| Formula | Space group | Method | Result |
|---|---|---|---|
| Bi₂IrO₅ | P2₁/c, No. 14 | r2SCAN+rVV10 | formation energy -1.13 eV per atom |
| NaAlVO₄F | C2/c, No. 15 | r2SCAN+rVV10 | volume 11.3 Å³ per atom |
| MgMn₄Ge₃ | Amm2, No. 38 | DFT (r2SCAN) | magnetic moment 0.00 μB per atom |
| NO2 | R-3 | hybrid DFT (HSE06) | calculated least direct gap 2.78 eV |